Calculations on C₁₈H₁₄ClN₃ (space group P1̄, triclinic) with r²SCAN+rVV10 yield a number of electrons in occupied 3p states per Cl atom of 5.1 and a mean energy of the filled chlorine 3p states measured from the valence band edge of -4.36 eV.